Crystal; Case; Method; Remark; Result
adsorbate-free W(110); O atom (bonded to C, and to 2 W of the surface) of intact adsorbed CF3COOH, adsorbed at an areal density of 0.88/nm²; r²SCAN+rVV10; -; "d(O–C) 1.43 Å; min. O-W bond length (to surface) 2.13 Å; longest adsorbate–surface O–W bond 2.18 Å; vertical distance above the highest heavy atom of the adsorbate-free surface 1.6 Å"
hydroxylated bixbyite In2O3(111) surface with 3.4 bridging OH groups per nm²; "O atom (in C2F3O2; bonded to C, and to In of the surface; one of 2 alike) of the adsorbed product of the step OH* + CF3COOH → O2CCF3* + H2O, adsorbed at an areal density of 0.56/nm²"; r²SCAN+rVV10; the product may have lower forms; "d(O–C) 1.24 Å; r(O_ads–In_surf) 2.23 Å; vertical distance above the highest heavy atom of the adsorbate-free surface 0.6 Å"
adsorbate-free Pt(111); "O atom (in CO; bonded to C; one of 2 alike) of the adsorbed product of the step W(CO)5* → W(CO)4* + CO* (earlier: W(CO)6 dissociates at its bond to CO), adsorbed at an areal density of 0.94/nm²"; r²SCAN+rVV10; "the program warned about the relaxation's electronic state; the product may have lower forms"; "d(O–C) 1.18 Å; vertical distance above the highest heavy atom of the adsorbate-free surface 2.6 Å"
AlN(10-10) (clean surface); "O atom (bonded to C; one of 2 alike) of intact adsorbed W(CO)6, adsorbed at an areal density of 1.08/nm²"; r²SCAN+rVV10; "at best metastable, as a reacted form is lower; a bond of the surface opens"; "d(O–C) 1.14 Å; vertical distance above the highest heavy atom of the adsorbate-free surface 5.3 Å"